Calculations on the conversion of adsorbed CHCCHCHCHCCH and adsorbed oxygen into adsorbed CHCCHCHCHCC and adsorbed OH on Rh(100) with harmonic transition-state theory on r²SCAN+rVV10//rev-vdW-DF2 (remark: the same calculation in rev-vdW-DF2 missed its lab check on barriers) yield a log10 of the forward rate constant in s⁻¹ at 200 °C, per site at unit coverages of -1.3, a log10 of the forward rate constant in s⁻¹ at 300 °C, per site at unit coverages of 1.1, a log10 of the forward rate constant in s⁻¹ at 400 °C, per site at unit coverages of 2.9 and a log10 of the reverse rate coefficient in s⁻¹ per surface site at 300 °C, for unit coverages of the reacting species of 2.6.
Calculations on the reaction Ru(CH2CHCHCH2)(PhEt)* → Ru(CH2CHCCH2)(PhEt)* + H* on Ru(10-15) precovered with 5.9 O per nm² (1.69 nm² cell, PhEt: ethylbenzene) with harmonic transition-state theory on rev-vdW-DF2 (remark: this method missed its lab check on clean surfaces' barriers; the layer rearranges into a higher form than its reference, and a lower one may exist; the search may have missed a lower arrangement of the layer; may be too fast, as any rise to the separated fragments isn't counted) yield a log₁₀ of the forward rate constant k_f (s⁻¹) at 200 °C of 6.0, a log₁₀ of the forward rate constant k_f (s⁻¹) at 300 °C of 7.3, a log₁₀ of the forward rate constant k_f (s⁻¹) at 400 °C of 8.1 and a log10(reaction probability per collision from the gas) at 300 °C, site blocking by the layer ignored of 0.0.
With harmonic transition-state theory on optB88-vdW//rev-vdW-DF2, we obtain for the splitting of surface-bound NiCl2 into surface-bound NiCl and Cl on the Ni/Si-terminated (111) face of NiSi already carrying 2.6 adsorbed silicon atoms per square nanometer (1.16 nm² cell) (remark: the same calculation in rev-vdW-DF2 missed its lab check on clean surfaces' barriers; it may split as it lands) a log₁₀ of the forward rate constant k_f (s⁻¹) at 200 °C of 10.1, a log₁₀ of the forward rate constant k_f (s⁻¹) at 300 °C of 10.5 and a log₁₀ of the forward rate constant k_f (s⁻¹) at 400 °C of 10.8.
Calculations on the reaction CH2CHCH* → CH2CCH* + H* on Al-terminated Ni2Al3(10-11) with harmonic transition-state theory on RPBE//rev-vdW-DF2 yield a log₁₀ of the forward rate constant k_f (s⁻¹) at 200 °C of -0.2, a log₁₀ of the forward rate constant k_f (s⁻¹) at 300 °C of 2.1, a log₁₀ of the forward rate constant k_f (s⁻¹) at 400 °C of 3.7 and a log10 of the reverse rate coefficient in s⁻¹ per surface site at 300 °C, for unit coverages of the reacting species of 1.4.
Calculations on the surface reaction SiH3CH3* → SiH2CH3* + H* on silicon-terminated CoSi2(111) precovered with 0.7 iPr-dad/nm² (1.49 nm² cell, iPr-dad: 1,4-diisopropyl-1,4-diazabutadiene) with harmonic transition-state theory on r²SCAN+rVV10//rev-vdW-DF2 (remark: the same calculation in rev-vdW-DF2 missed its lab check on clean surfaces' barriers; DFT didn't follow the whole path; an earlier saddle may be higher) yield a log₁₀ of the forward rate constant k_f (s⁻¹) at 200 °C of 13.0, a log₁₀ of the forward rate constant k_f (s⁻¹) at 300 °C of 13.1, a log₁₀ of the forward rate constant k_f (s⁻¹) at 400 °C of 13.1 and a log10 of the reverse rate coefficient in s⁻¹ per surface site at 300 °C, for unit coverages of the reacting species of 3.5.
Calculations on CH3CH2I(a) → C2H5(a) + I(a) on the Mo(110) surface with a preadsorbed chlorine density of 8.9 atoms/nm² (1.12 nm² cell) with harmonic transition-state theory on RPBE//rev-vdW-DF2 (remark: the barrier may be too high, as the path starts above the reactants' lowest state; the saddle is mainly another motion than the bond's breaking; the reactant is unbound in this method, so this means little) yield a log₁₀ of the forward rate constant k_f (s⁻¹) at 200 °C of -15.8, a log₁₀ of the forward rate constant k_f (s⁻¹) at 300 °C of -10.9 and a log₁₀ of the forward rate constant k_f (s⁻¹) at 400 °C of -7.5.
With harmonic transition-state theory on rev-vdW-DF2, we obtain for the bond-breaking step that turns adsorbed CH2CNH into adsorbed CH2CN plus hydrogen adatom on Al/Ru-terminated RuAl(110) (remark: this method missed its lab check on barriers) a log₁₀ of the forward rate constant k_f (s⁻¹) at 200 °C of 1.2, a log₁₀ of the forward rate constant k_f (s⁻¹) at 300 °C of 3.4, a log₁₀ of the forward rate constant k_f (s⁻¹) at 400 °C of 4.9, a log10 of the reverse rate coefficient in s⁻¹ per surface site at 300 °C, for unit coverages of the reacting species of 1.8 and a log10 of the reaction probability per gas-surface collision at 300 °C of 0.0.
With harmonic transition-state theory on optB88-vdW//rev-vdW-DF2, we obtain for Cp(ads) + O(ads) → cyclo[CCHCHCHCH](ads) + OH(ads) on the Cu(111) surface (remark: the same calculation in rev-vdW-DF2 missed its lab check on barriers) a log10 of the forward rate constant in s⁻¹ at 200 °C, per site at unit coverages of 1.6, a log10 of the forward rate constant in s⁻¹ at 300 °C, per site at unit coverages of 3.5, a log10 of the forward rate constant in s⁻¹ at 400 °C, per site at unit coverages of 4.9 and a log10 of the reverse rate coefficient in s⁻¹ per surface site at 300 °C, for unit coverages of the reacting species of 8.8.
Calculations on the splitting of surface-bound SiClF2 into surface-bound SiF2 and one chlorine adatom on the molybdenum/silicon-terminated (110) face of tetragonal MoSi2 with harmonic transition-state theory on optB88-vdW//rev-vdW-DF2 (remark: the same calculation in rev-vdW-DF2 missed its lab check on barriers) yield a log₁₀ of the forward rate constant k_f (s⁻¹) at 200 °C of 12.5, a log₁₀ of the forward rate constant k_f (s⁻¹) at 300 °C of 12.6, a log₁₀ of the forward rate constant k_f (s⁻¹) at 400 °C of 12.6 and a log10 of the reverse rate coefficient in s⁻¹ per surface site at 300 °C, for unit coverages of the reacting species of 12.1.
Calculations on the reaction Al(MeCp)I2* → Al(MeCp)I* + I* on Al-terminated D023-ZrAl3(110) with harmonic transition-state theory on optB88-vdW//rev-vdW-DF2 (remark: the same calculation in rev-vdW-DF2 missed its lab check on barriers) yield a log₁₀ of the forward rate constant k_f (s⁻¹) at 200 °C of 11.7, a log₁₀ of the forward rate constant k_f (s⁻¹) at 300 °C of 11.9, a log₁₀ of the forward rate constant k_f (s⁻¹) at 400 °C of 12.0, a log10 of the reverse rate coefficient in s⁻¹ per surface site at 300 °C, for unit coverages of the reacting species of 8.9 and a log10 of the reaction probability per gas-surface collision at 300 °C of 0.0.
With harmonic transition-state theory on rev-vdW-DF2, we obtain for Ir(COD)(Cp)(ads) + O(ads) → Ir(cyclo[CH2CH2CHCHCH2CHCHCH])(Cp)(ads) + OH(ads) on Ir(100) (cod: 1,5-cyclooctadiene) (remark: this method missed its lab check on barriers) a log10 of the forward rate constant in s⁻¹ at 200 °C, per site at unit coverages of -1.8, a log10 of the forward rate constant in s⁻¹ at 300 °C, per site at unit coverages of 0.7 and a log10 of the forward rate constant in s⁻¹ at 400 °C, per site at unit coverages of 2.5.
With harmonic transition-state theory on r²SCAN+rVV10//rev-vdW-DF2, we obtain for TaI dissociation (TaI* → Ta* + I*) on Al3Ta(110), Al terminated, at an Al precoverage of 17.2 per nm² (1.4 nm² cell) (remark: the same calculation in rev-vdW-DF2 missed its lab check on clean surfaces' barriers; the surface itself rearranges; an adsorbed state may be short-lived; the barrier may be far too high, as the path may not begin at the reactant's lowest pose; only an estimate, as no saddle converged) a log₁₀ of the forward rate constant k_f (s⁻¹) at 200 °C of 3.0, a log₁₀ of the forward rate constant k_f (s⁻¹) at 300 °C of 4.8 and a log₁₀ of the forward rate constant k_f (s⁻¹) at 400 °C of 6.1.
With harmonic transition-state theory on RPBE//rev-vdW-DF2, we obtain for Br elimination from adsorbed SiH3Br to adsorbed SiH3 on Si-terminated ZrSi2(021) (lattice axes c < a < b) a log₁₀ of the forward rate constant k_f (s⁻¹) at 200 °C of 9.7, a log₁₀ of the forward rate constant k_f (s⁻¹) at 300 °C of 10.1, a log₁₀ of the forward rate constant k_f (s⁻¹) at 400 °C of 10.4, a log10 of the reverse rate coefficient in s⁻¹ per surface site at 300 °C, for unit coverages of the reacting species of -1.5 and a log10 of the reaction probability per gas-surface collision at 300 °C of -6.8.
With harmonic transition-state theory on r²SCAN+rVV10//rev-vdW-DF2, we obtain for the reaction Ni(CO)4* → Ni(CO)3* + CO* on Ni-terminated δ-Ni2Si(100) (axes b < a < c) precovered with 22.9 Ni per nm² (1.05 nm² cell) (remark: the same calculation in rev-vdW-DF2 missed its lab check on clean surfaces' barriers; may include the slab's own magnetism; it may split as it lands; may be too fast, as any rise to the separated fragments isn't counted) a log₁₀ of the forward rate constant k_f (s⁻¹) at 200 °C of 12.6, a log₁₀ of the forward rate constant k_f (s⁻¹) at 300 °C of 12.6 and a log₁₀ of the forward rate constant k_f (s⁻¹) at 400 °C of 12.6.
With harmonic transition-state theory on rev-vdW-DF2, we obtain for the reaction Al(CH3)2Cl* → Al(CH3)2* + Cl* on Al/Co-terminated CoAl(110) precovered with 14.3 Al per nm² (0.91 nm² cell) (remark: this method missed its lab check on clean surfaces' barriers; it may split as it lands; further bonds break past the saddle) a log₁₀ of the forward rate constant k_f (s⁻¹) at 200 °C of 10.6, a log₁₀ of the forward rate constant k_f (s⁻¹) at 300 °C of 11.0 and a log₁₀ of the forward rate constant k_f (s⁻¹) at 400 °C of 11.3.
Calculations on the reaction Ni(iPr-amd)2* → Ni(CH3CH(CH3)NC(CH3)NC(CH3)CH3)(iPr-amd)* + H* on Al/Ni-terminated NiAl(110) precovered with 12.2 Al per nm² (1.64 nm² cell, iPr-amd: N,N'-diisopropylacetamidinate) with harmonic transition-state theory on optB88-vdW//rev-vdW-DF2 (remark: the same calculation in rev-vdW-DF2 missed its lab check on clean surfaces' barriers; the surface itself rearranges; may be too fast, as any rise to the separated fragments isn't counted) yield a log₁₀ of the forward rate constant k_f (s⁻¹) at 200 °C of 5.5, a log₁₀ of the forward rate constant k_f (s⁻¹) at 300 °C of 6.8, a log₁₀ of the forward rate constant k_f (s⁻¹) at 400 °C of 7.8 and a log10 of the reaction probability per gas-surface collision at 300 °C of 0.0.
Calculations on the cleavage of SiCHCH2* into CH2CH* and Si* on Al/Cu-terminated η2-CuAl(001) (setting with b shortest and a longest) with harmonic transition-state theory on RPBE//rev-vdW-DF2 yield a log₁₀ of the forward rate constant k_f (s⁻¹) at 200 °C of 7.6, a log₁₀ of the forward rate constant k_f (s⁻¹) at 300 °C of 8.6, a log₁₀ of the forward rate constant k_f (s⁻¹) at 400 °C of 9.3 and a log10 of the reverse rate coefficient in s⁻¹ per surface site at 300 °C, for unit coverages of the reacting species of 6.7.
With harmonic transition-state theory on optB88-vdW//rev-vdW-DF2, we obtain for the reaction SiF2CH3* → SiFCH3* + F* on Si/Ti-terminated C54-TiSi2(131) (axes a < b < c) (remark: the same calculation in rev-vdW-DF2 missed its lab check on barriers; a reactant or product has no intact minimum; further bonds break past the saddle) a log₁₀ of the forward rate constant k_f (s⁻¹) at 200 °C of 12.5, a log₁₀ of the forward rate constant k_f (s⁻¹) at 300 °C of 12.5 and a log₁₀ of the forward rate constant k_f (s⁻¹) at 400 °C of 12.5.
With harmonic transition-state theory on RPBE//rev-vdW-DF2, we obtain for the WSi2(112) surface reaction SiH3Cl* → SiH3* + Cl* (tetragonal structure, Si-terminated slab, 8.0 at./nm² of preadsorbed Cl) (1.24 nm² cell) (remark: the surface itself rearranges; the layer has a lower arrangement that the search missed; may include a further rebuilding of the surface; the reactant is unbound in this method, so this means little) a log₁₀ of the forward rate constant k_f (s⁻¹) at 200 °C of -20.0, a log₁₀ of the forward rate constant k_f (s⁻¹) at 300 °C of -14.6 and a log₁₀ of the forward rate constant k_f (s⁻¹) at 400 °C of -10.7.
Calculations on Ni(CH2CHCH2)2* → Ni(CH2CHCH2)* + CH2CHCH2* on Si-terminated NiSi2(111) with 15.6 preadsorbed Si atoms/nm² (1.15 nm² cell) with harmonic transition-state theory on optB88-vdW//rev-vdW-DF2 (remark: the same calculation in rev-vdW-DF2 missed its lab check on clean surfaces' barriers; may be too fast, as any rise to the separated fragments isn't counted) yield a log₁₀ of the forward rate constant k_f (s⁻¹) at 200 °C of 11.7, a log₁₀ of the forward rate constant k_f (s⁻¹) at 300 °C of 12.0, a log₁₀ of the forward rate constant k_f (s⁻¹) at 400 °C of 12.1 and a log10 of the reaction probability per gas-surface collision at 300 °C of 0.0.
With harmonic transition-state theory on rev-vdW-DF2, we obtain for the reaction CH3NH* → CH3N* + H* on Pt(111) (remark: this method missed its lab check on barriers) a log₁₀ of the forward rate constant k_f (s⁻¹) at 200 °C of 3.4, a log₁₀ of the forward rate constant k_f (s⁻¹) at 300 °C of 5.2, a log₁₀ of the forward rate constant k_f (s⁻¹) at 400 °C of 6.4 and a log10 of the reverse rate coefficient in s⁻¹ per surface site at 300 °C, for unit coverages of the reacting species of 1.1.
Calculations on the reaction CNH* → CN* + H* on Si-terminated IrSi(011) (axes b < a < c) precovered with 15.3 Si per nm² (1.57 nm² cell) with harmonic transition-state theory on optB88-vdW//rev-vdW-DF2 (remark: the same calculation in rev-vdW-DF2 missed its lab check on clean surfaces' barriers; the surface itself rearranges; an adsorbed state may be short-lived; the barrier may be far too high, as the path may not begin at the reactant's lowest pose; the layer is metastable) yield a log₁₀ of the forward rate constant k_f (s⁻¹) at 200 °C of 4.0, a log₁₀ of the forward rate constant k_f (s⁻¹) at 300 °C of 5.8 and a log₁₀ of the forward rate constant k_f (s⁻¹) at 400 °C of 7.1.
Calculations on the surface reaction ScBr3(ads) → ScBr2(ads) + Br(ads) on Al/Sc-terminated Al3Sc(111) initially covered with 10.3 H adatoms per nm² (1.16 nm² cell) with harmonic transition-state theory on r²SCAN+rVV10//rev-vdW-DF2 (remark: the same calculation in rev-vdW-DF2 missed its lab check on clean surfaces' barriers; the barrier may be too high, as the path starts above the reactants' lowest state; no saddle was found on the path; may be too fast, as any rise to the separated fragments isn't counted) yield a log₁₀ of the forward rate constant k_f (s⁻¹) at 200 °C of 1.5, a log₁₀ of the forward rate constant k_f (s⁻¹) at 300 °C of 3.7, a log₁₀ of the forward rate constant k_f (s⁻¹) at 400 °C of 5.2 and a log10(reaction probability per collision from the gas) at 300 °C, site blocking by the layer ignored of 0.0.
Calculations on the dissociation of adsorbed TaF5 into adsorbed TaF4 and F on the H-covered, Si-terminated TaSi2(10-12) surface (13.8 H nm⁻²) (1.53 nm² cell) with harmonic transition-state theory on RPBE//rev-vdW-DF2 (remark: the layer rearranges into a higher form than its reference, and a lower one may exist; may be too fast, as any rise to the separated fragments isn't counted) yield a log₁₀ of the forward rate constant k_f (s⁻¹) at 200 °C of -0.5, a log₁₀ of the forward rate constant k_f (s⁻¹) at 300 °C of 1.7, a log₁₀ of the forward rate constant k_f (s⁻¹) at 400 °C of 3.2 and a log10(reaction probability per collision from the gas) at 300 °C, site blocking by the layer ignored of -14.9.
Calculations on the reaction Si3H8* → SiH3SiHSiH3* + H* on Si-terminated Mo3Si(110) precovered with 17.0 O per nm² (1.35 nm² cell) with harmonic transition-state theory on optB88-vdW//rev-vdW-DF2 (remark: the same calculation in rev-vdW-DF2 missed its lab check on clean surfaces' barriers; the surface itself rearranges; the layer rearranges into a lower form than its reference; an adsorbed state may be short-lived; it may split as it lands; the layer has a lower arrangement that the search missed; the saddle has no imaginary mode on a rigid slab; counts from the reactant's rearranged layer; the top may be too high, as its layer is in a higher form than the reactant's; the search may have missed a lower arrangement of the layer; may include a further rebuilding of the surface; may be too fast, as any rise to the separated fragments isn't counted) yield a log₁₀ of the forward rate constant k_f (s⁻¹) at 200 °C of -3.2, a log₁₀ of the forward rate constant k_f (s⁻¹) at 300 °C of -0.5 and a log₁₀ of the forward rate constant k_f (s⁻¹) at 400 °C of 1.4.
Calculations on SiCl2OH* → SiClOH* + Cl* on the Si-terminated Mo5Si3(110) surface with harmonic transition-state theory on RPBE//rev-vdW-DF2 yield a log₁₀ of the forward rate constant k_f (s⁻¹) at 200 °C of 9.3, a log₁₀ of the forward rate constant k_f (s⁻¹) at 300 °C of 10.0, a log₁₀ of the forward rate constant k_f (s⁻¹) at 400 °C of 10.5 and a log10 of the reverse rate coefficient in s⁻¹ per surface site at 300 °C, for unit coverages of the reacting species of 5.1.
With harmonic transition-state theory on r²SCAN+rVV10//rev-vdW-DF2, we obtain for the elementary step SiCl2F2* → SiCl2F* + F* on RuSi(110) (CsCl structure, Ru/Si termination) precovered with 12.3 F nm⁻² (0.97 nm² cell) (remark: the same calculation in rev-vdW-DF2 missed its lab check on clean surfaces' barriers; the surface itself rearranges; the layer rearranges into a lower form than its reference; the layer has a lower arrangement that the search missed; counts from the reactant's rearranged layer; may include a further rebuilding of the surface; only an estimate, as no saddle converged) a log₁₀ of the forward rate constant k_f (s⁻¹) at 200 °C of -12.3, a log₁₀ of the forward rate constant k_f (s⁻¹) at 300 °C of -8.3 and a log₁₀ of the forward rate constant k_f (s⁻¹) at 400 °C of -5.4.